Simulation summary

Q: What does DFT-r2SCAN give for yttrium solute at the Σ3[1-10](112) symmetrical tilt grain boundary in body-centered cubic molybdenum (one solute per 0.73 nm² of boundary area) (remark: not checked against measurements)?
A: The free-surface segregation energy from a substitutional site in bulk Mo (negative if bound) (solute at its most stable site on either fracture surface) is -3.01 eV.